First-principles data

## Y₆SiAs₂Se₃ in C2/m, neutral Se antisite on the As site, 36-atom cell
GGA-PBEsol results
density of states N(E) averaged over approximately E_F ± 0.4 eV: 0.296 states/eV per atom

## Hf6Rh8NiPt in I4/mmm
AM05 results
density of states N(E) averaged over approximately E_F ± 0.4 eV: 0.545 states/eV per atom

## Hf₃Ta₂S₃Se₇ in P3m1, neutral vacant Ta site (site 2 of 2), 45-atom cell
optB88-vdW results
density of states N(E) averaged over approximately E_F ± 0.4 eV: 0.257 states/eV per atom

## K₃H₂F in Immm
HISS results
computed energy gap: 5.36 eV

## RhPt₂Pd₈(110) in C2/m, 11.2 Å film
r²SCAN results
mean distance to the closest neighbouring atom: 2.686 angstrom
film thickness measured between the outermost atomic centers: 10.60 angstrom
shortest interatomic distance: 2.638 angstrom

## Co(111) in Fm-3m, 6.0 Å film
GGA-PBEsol results
computed energy gap: 0.00 eV
measured: bulk Co (A1, Fm-3m): band gap = 0 eV (metallic, no gap)

## Nb₄VSn₂ in R-3m
PBEsol+DMFT results
computed energy gap: 0.00 eV

## IrRh₂Al₈ in P1, neutral interstitial N, 33-atom cell, from the pure elements
HSE results
remark: doubtful: it includes the strain energy of another functional's geometry
formation energy: -0.03 eV